Computed values

At the HSE06 level, SnPbGe10S2Se10 (space group Cm) (remark: doubtful: it includes the strain energy of another functional's geometry) shows a ΔE_mix vs. Pm SnGe₅SSe₅ and Pm PbGe₅SSe₅ of 0.313 meV/atom.